Computed values

HSE06 hybrid DFT run on tetragonal RbK2ReO4 (space group I-4), +0.8% (001) biaxial strain finished: lattice constant a = 6.326 Å, lattice parameter c = 7.976 Å, crystallographic density D_x = 4.306 g/cm^3, mean nearest-neighbor separation = 2.169 Å, minimum first-shell distance around Re = 1.810 Å, maximum first-shell Re–neighbour separation r_max = 1.810 Å
r2SCAN meta-GGA run on tetragonal IrNiCu (space group I4mm), at 2.5 GPa finished: lattice constant a = 2.618 Å, lattice parameter c = 10.57 Å, crystallographic density D_x = 14.42 g/cm^3, mean nearest-neighbor separation = 2.511 Å, minimum first-shell distance around Cu = 2.504 Å, maximum first-shell Cu–neighbour separation r_max = 2.639 Å
r2SCAN meta-GGA run on triclinic Ta8MnMo (space group P-1), at 7.5 GPa finished: lattice constant a = 5.354 Å, unit cell dimension b = 5.359 Å, lattice parameter c = 6.292 Å, crystallographic density D_x = 16.10 g/cm^3, mean nearest-neighbor separation = 2.690 Å, minimum first-shell distance around Mn = 2.687 Å
r2SCAN meta-GGA run on TiTaNi2Al4 (space group Pmm2), -1% uniaxial strain along [001] finished: lattice constant a = 2.906 Å, unit cell dimension b = 4.367 Å, lattice parameter c = 8.984 Å, crystallographic density D_x = 6.614 g/cm^3, mean nearest-neighbor separation = 2.541 Å, minimum first-shell distance around Ni = 2.425 Å